We ran transition-state theory on r2SCAN+rVV10 on the reaction Si(nPr)(OMe)3 → Si(nPr)(OMe)2* + OMe* (with one of the surface's OH pulled off it and onto the Si in the product's settled form, so that the unit has no bond to the surface; Si(nPr)(OMe)3 = trimethoxy(propyl)silane) on Cu2O(100) with bridging OH at an areal density of 5.6/nm², standing in for copper's native oxide (1.43 nm² cell, gas at 10 Pa) (remark: this method missed its lab check on sticking probabilities; a lower path may exist; a product has no bond to the surface, and might desorb; the product can fall back, so it assumes a further step that takes 1 s; with estimated vibrations) and found that its log10 of the net rate per site in s⁻¹ at 150 °C, ignoring competing reactions is -4.4, its log10 of the net rate per site in s⁻¹ at 250 °C, ignoring competing reactions is -6.0, its log10 of the net rate per site in s⁻¹ at 350 °C, ignoring competing reactions is -7.9 and its log10 of the net rate per site in s⁻¹ at 450 °C, ignoring competing reactions is -9.2.
When the reaction O-H* + Hf(MeCp)2Me(OMe) → O-Hf(MeCp)2Me* + MeOH (Hf(MeCp)2Me(OMe) = methoxo(methyl)bis(methylcyclopentadienyl)hafnium) on O-covered TiN(111) (1 ML O in the sites the next N layer would occupy), 1/3 of the O carrying H (1.62 nm² cell, gas at 10 Pa) is calculated with transition-state theory on rev-vdW-DF2//r2SCAN+rVV10 (remark: this method missed its lab check on sticking probabilities; the saddle may be that of another motion; with estimated vibrations), the log10 of the net rate per site in s⁻¹ at 150 °C, ignoring competing reactions is -14.0, the log10 of the net rate per site in s⁻¹ at 250 °C, ignoring competing reactions is -12.1, the log10 of the net rate per site in s⁻¹ at 350 °C, ignoring competing reactions is -10.7 and the log10 of the net rate per site in s⁻¹ at 450 °C, ignoring competing reactions is -9.7.
We ran transition-state theory on HSE06-D3(BJ)//r2SCAN+rVV10 on the reaction [C5H7O2]* + Hf(MeCp)2Me2 → Me* + [C5H7O2]Hf(MeCp)2Me* (Hf(MeCp)2Me2 = dimethylbis(methylcyclopentadienyl)hafnium) at a full inhibitor layer of acetylacetone (enol) (bound by Hacac + OH* → C5H7O2* + H2O; 3.3 per nm²) on amorphous HfO2 with 6.7 OH per nm² (1.19 nm² cell, gas at 10 Pa) (remark: not checked against measurements; from a constrained structure, not a true saddle; one patch of a glass that a learned potential made; the final products' energy is unknown; with estimated vibrations) and found that its log10 of the net rate per site in s⁻¹ at 150 °C, ignoring competing reactions is -31.0, its log10 of the net rate per site in s⁻¹ at 250 °C, ignoring competing reactions is -25.7 and its log10 of the net rate per site in s⁻¹ at 350 °C, ignoring competing reactions is -22.0.
When the reaction C5H14NSi* → CH3* + C4H11NSi* at a full inhibitor layer of (dimethylamino)trimethylsilane (bound by SiMe3(NMe2) → SiC5H14N* + ½ H2; 2.0 per nm²) on clean Co(0001) (1.47 nm² cell) is calculated with transition-state theory on r2SCAN+rVV10 (remark: this method missed its lab check on layers' densities and losses; faster ways of decomposing weren't searched; the product can fall back, so it assumes a further step that takes 1 s; the products may lie far above their lowest places; with estimated vibrations), the log10 of the net rate per site in s⁻¹ at 150 °C, ignoring competing reactions is -1.1, the log10 of the net rate per site in s⁻¹ at 250 °C, ignoring competing reactions is -1.1, the log10 of the net rate per site in s⁻¹ at 350 °C, ignoring competing reactions is -1.1 and the log10 of the net rate per site in s⁻¹ at 450 °C, ignoring competing reactions is -1.1.
We ran transition-state theory on rev-vdW-DF2//r2SCAN+rVV10 on the reaction [C4H9S]* + TiI4 → I* + [C4H9S]TiI3 at a full inhibitor layer of butanethiol (bound by BuSH → C4H9S* + ½ H2; 6.1 per nm²), less one molecule per cell, on clean Cu(111) (1.48 nm² cell, gas at 10 Pa) (remark: not checked against measurements; from a constrained structure, not a true saddle; the separated products may be too high; the top may be a constrained point on the way into the layer; with estimated vibrations) and found that its log10 of the net rate per site in s⁻¹ at 250 °C, ignoring competing reactions is -13.3, its log10 of the net rate per site in s⁻¹ at 400 °C, ignoring competing reactions is -10.4 and its log10 of the net rate per site in s⁻¹ at 550 °C, ignoring competing reactions is -8.6.
We ran transition-state theory on r2SCAN+rVV10 on the reaction InCp → In* + C5H5* (InCp = (cyclopentadienyl)indium) at a full inhibitor layer of butanethiol (bound by BuSH → C4H9S* + ½ H2; 5.9 per nm²) on clean Mo(110) (1.54 nm² cell, gas at 10 Pa) (remark: not checked against measurements; a higher saddle may lie on the way; from a constrained structure, not a true saddle; other bonds change too; the inhibitors move aside, over an unknown barrier; the product can fall back, so it assumes a further step that takes 1 s; the top may be a constrained point on the way into the layer; with estimated vibrations) and found that its log10 of the net rate per site in s⁻¹ at 150 °C, ignoring competing reactions is -28.6, its log10 of the net rate per site in s⁻¹ at 250 °C, ignoring competing reactions is -25.8 and its log10 of the net rate per site in s⁻¹ at 350 °C, ignoring competing reactions is -23.8.
We ran transition-state theory on r2SCAN+rVV10 on the reaction C2H5S2* → C2H4 + HS* + S* at a full inhibitor layer of 1,2-ethanedithiol (bound by ethanedithiol → C2H5S2* + ½ H2; 3.2 per nm²) on clean Ru(0001) (1.57 nm² cell) (remark: this method missed its lab check on layers' densities and losses; faster ways of decomposing weren't searched; other bonds change too; the product can fall back, so it assumes a further step that takes 1 s; the products may lie far above their lowest places; with estimated vibrations) and found that its log10 of the net rate per site in s⁻¹ at 150 °C, ignoring competing reactions is 10.9, its log10 of the net rate per site in s⁻¹ at 250 °C, ignoring competing reactions is 11.4, its log10 of the net rate per site in s⁻¹ at 350 °C, ignoring competing reactions is 11.5 and its log10 of the net rate per site in s⁻¹ at 450 °C, ignoring competing reactions is 10.2.
We ran transition-state theory on optB88-vdW//r2SCAN+rVV10 on the reaction O-H* + Mn(iPr-amd)2 → O-Mn(iPr-amd)* + HiPr-amd (Mn(iPr-amd)2 = bis(N,N'-diisopropylacetamidinato)manganese) at a full inhibitor layer of (dimethylamino)trimethylsilane (bound by SiMe3(NMe2) + H* → SiC3H9* + C2H7N; 2.8 per nm²) on amorphous SiO2 surface with an OH density of 4.1 nm⁻² (1.45 nm² cell, gas at 10 Pa) (remark: not checked against measurements; a higher saddle may lie on the way; one patch of a glass that a learned potential made; the slab has a lower form; with estimated vibrations) and found that its log10 of the net rate per site in s⁻¹ at 150 °C, ignoring competing reactions is -30.2, its log10 of the net rate per site in s⁻¹ at 250 °C, ignoring competing reactions is -25.8 and its log10 of the net rate per site in s⁻¹ at 350 °C, ignoring competing reactions is -22.7.
We ran transition-state theory on optB88-vdW//r2SCAN+rVV10 on the reaction C6H15OSi* + H2 → C6H16OSi + H* at a full inhibitor layer of butyl(dimethylamino)dimethylsilane (bound by SiMe2(nBu)(NMe2) + H* → SiC6H15* + C2H7N; 2.7 per nm²) on amorphous Al2O3 surface with an OH density of 7.2 nm⁻² (1.11 nm² cell, gas at 10 Pa) (remark: r2SCAN+rVV10 missed its lab check on layers' densities and losses; one patch of a glass that a learned potential made; the slab has a lower form) and found that its log10 of the net rate per site in s⁻¹ at 150 °C, ignoring competing reactions is -21.3, its log10 of the net rate per site in s⁻¹ at 250 °C, ignoring competing reactions is -16.1, its log10 of the net rate per site in s⁻¹ at 350 °C, ignoring competing reactions is -13.0 and its log10 of the net rate per site in s⁻¹ at 450 °C, ignoring competing reactions is -10.9.
We ran transition-state theory on rev-vdW-DF2//r2SCAN+rVV10 on the reaction O-[C6H11]* + MoCl5 → O-MoCl4* + [C6H11]Cl* at a full inhibitor layer of 3-hexyne (bound by hexyne + H* → C6H11*; 2.8 per nm²), less one molecule per cell, on native oxide of Co metal (wurtzite CoO(0001) model, 5.7 bridging OH groups per nm²) (1.40 nm² cell, gas at 10 Pa) (remark: not checked against measurements; an unconfirmed saddle; its electronic state is in doubt; other bonds change too; this method nearly closes the oxide's gap; with estimated vibrations) and found that its log10 of the net rate per site in s⁻¹ at 250 °C, ignoring competing reactions is -8.8, its log10 of the net rate per site in s⁻¹ at 400 °C, ignoring competing reactions is -3.9 and its log10 of the net rate per site in s⁻¹ at 550 °C, ignoring competing reactions is -0.8.
We ran transition-state theory on optB88-vdW//r2SCAN+rVV10 on the reaction Hf(NMe2)4 → C8H23HfN4* + H* (by C-H scission; Hf(NMe2)4 = tetrakis(dimethylamido)hafnium) at a full inhibitor layer of pinacolborane (bound by HBpin → BC6H12O2* + ½ H2; 2.7 per nm²), less one molecule per cell, on clean W(110) (1.48 nm² cell, gas at 10 Pa) (remark: not checked against measurements; assumes that the H is carried off; other bonds change too; with estimated vibrations) and found that its log10 of the net rate per site in s⁻¹ at 150 °C, ignoring competing reactions is 0.6, its log10 of the net rate per site in s⁻¹ at 250 °C, ignoring competing reactions is -0.6 and its log10 of the net rate per site in s⁻¹ at 350 °C, ignoring competing reactions is -1.5.
We ran transition-state theory on r2SCAN+rVV10 on the reaction MoCl5 → MoCl4* + Cl* at a full inhibitor layer of (dimethylamino)trimethylsilane (bound by SiMe3(NMe2) + H* → SiC3H9* + C2H7N; 2.8 per nm²) on hydroxylated (0001) surface of wurtzite ZnO with 5.6 bridging OH groups per nm² (1.44 nm² cell, gas at 10 Pa) (remark: not checked against measurements; from a constrained structure, not a true saddle; in the adsorbed product the ligand only bridges to the surface; the polar slab has an unscreened field; the product can fall back, so it assumes a further step that takes 1 s; the top may be a constrained point on the way into the layer; with estimated vibrations) and found that its log10 of the net rate per site in s⁻¹ at 250 °C, ignoring competing reactions is -11.0, its log10 of the net rate per site in s⁻¹ at 400 °C, ignoring competing reactions is -11.8 and its log10 of the net rate per site in s⁻¹ at 550 °C, ignoring competing reactions is -12.4.